Simulation summary

crystal  case  theory  solute-to-nearest-Ru distance for the Ni solute [Å]  net atomic charge of the Ni solute (Bader) [e]  Voronoi polyhedral volume of the Ni solute atom [Å³]
hcp-Ru STGB (10-13)[1-210] with Ni solute  preferred segregation site, areal solute density 1/0.67 nm⁻²  DFT (r2SCAN)  2.49  0.00  13.6